Calculations on 5-ML MoS2 with AbA/BcB/AbA/CaC/AbA interlayer registry (stacking listed bottom to top, anions in uppercase) with LDA (remark: not checked against measurements) yield a mean electrostatic potential at layer 2's atoms minus layer 1's (from the bottom) of -66.4 mV, a mean electrostatic potential at layer 3's atoms minus layer 2's (from the bottom) of 79.8 mV, a mean electrostatic potential at layer 4's atoms minus layer 3's (from the bottom) of 81.1 mV and a mean electrostatic potential at layer 5's atoms minus layer 4's (from the bottom) of -95.0 mV.